When Ta4Pt5Ge5 (I-4) is calculated with HSE, the calculated E_g (direct) is 2.01 eV and the calculated band gap with SOC is 1.64 eV.

We ran HSE06+D3 on C16H2O6N16Se18S2 (P-1) and found that its calculated E_g (direct) is 1.53 eV, its density is 3.17 g/cm³ and its E_compound − E_competing phases is 452 meV per atom.